DFT results

Calculations on ordered Rb₀.₅KNa₀.₅RuO₄ in P2₁/c with r2SCAN yield a maximum magnetic moment on an individual atom of 0.81 μB, a magnetisation μ0M of 0.00 T and a min(E_non-FM) − EFM of -50 meV per magnetic atom.

With r²SCAN+rVV10, we obtain for RhC₂O₅ in P3 a crystal density of 3.29 g/cm³, an energy above the convex hull of competing phases of 52 meV/atom and a cohesive energy Ec of 5.62 eV/atom.

With r²SCAN+rVV10, we obtain for ScCuSrTe₃ in Cmcm a G of 22 GPa and a tensile modulus of 57 GPa.

Calculations on SrGe₄ in R3̄m with r²SCAN+rVV10 yield a magnetic moment per atom of 0.00 μB/atom.

With G₀W₀@r²SCAN (with r²SCAN's spin-orbit coupling added), we obtain for ordered ZnTe₀.₅Se₀.₅ in I4̄2d a theoretical smallest direct gap from G0W0 with spin-orbit coupling of 2.38 eV and a theoretical G₀W₀+SOC gap difference Eg(direct) − Eg(fundamental) of 0.00 eV.

With r2SCAN, we obtain for Sr4ON2 in C2/m a theoretical smallest direct gap of 0.24 eV.

With HSE06, we obtain for CuFeSc2O5 in P-6m2 a theoretical energy band gap of 1.98 eV.

Calculations on RuCaBa₂Sb₃ in P3m1 with r2SCAN yield a crystal density of 5.22 g/cm³, an energy above the convex hull of competing phases of 122 meV/atom, a cohesive energy Ec of 3.78 eV/atom and a total DOS at the Fermi energy of 0.22 per eV per atom.